formula	system	theory	remark	Fermi level at the +1/0 charge-state crossover, relative to the monolayer MoS2 VBM [eV]
Mo_Si near the interface of monolayer MoS2 capped with amorphous SiO2	a-SiO2 side, 6.9 Å from interface 2, site with 4 O nearest neighbors	HISS	one site in one model; the same calculation in HSE06 missed its lab check	0.34